DFT results

We ran DFT (PBEsol) on a neutral C-on-Ge antisite defect in Sn₂Si₄C₅Ge [#3] (48-site supercell, all Δμ = 0 relative to the elemental phases) and found that its formation energy is -1.61 eV.

We ran PET-MAD-S 1.6 (machine-learned potential) on a neutral Al-on-Pd antisite defect in AlPd₆Ba₂B [#12] (30-site supercell, all Δμ = 0 relative to the elemental phases) and found that its formation energy is 0.49 eV.